Si(001)-2×1 surface without adsorbates, band of the symmetric Ge-H stretch of GeH3 bonded to Si (one mode per cell) at the reacting site after the step GeH4(g) → GeH3* + H* (at the two atoms of one dimer (bare Si and bare Si)), cell covering 2.4 square nanometres by PBEsol (remark: not checked against measurements; the product may have lower forms) → surface-normal component of the infrared intensity per cell 23 km/mol
hydroxylated α-Al2O3(0001), with 15.3 bridging OH per nm², band of the bend of OH bonded to two Al (mixed with the bend of OH bonded to two Al and Mo; the 2nd highest in wavenumber of 4 such; 2 modes per cell) at the reacting site after the step O-H* + MoOCl4 → O-MoOCl3* + HCl, 1.4 nm² cell by PBEsol (remark: not checked against measurements; the product may have lower forms) → surface-normal component of the infrared intensity per cell 27 km/mol